Within r2SCAN, orthorhombic IrLa₃O [Pnma] is found to have a bulk modulus of 76 GPa.